First-principles data

| Crystal | Method | Remark | Result |
|---|---|---|---|
| orthorhombic Pd2B(010)/orthorhombic PtO2(110) stack | r2SCAN+rVV10 with HSE06 band edges | this method failed a lab check: a barrier's change between two metals on one substrate | electron barrier 0.81 eV; hole barrier 1.30 eV |
| Ni(111) on top of baryte-type BaSO4(100) | r2SCAN+rVV10 with HSE06 band edges | - | electron barrier 3.25 eV |
| tetragonal Pd4S(100) on cubic ZrO2(110) | r2SCAN+rVV10 | - | shortest distance across 2.09 Å; interface dipole 1.13 eV |
| hexagonal PtSn(10-10) on InSe(0001) (P-6m2) | r2SCAN+rVV10 | this method failed a lab check: work of separation | work of separation 0.31 J/m² |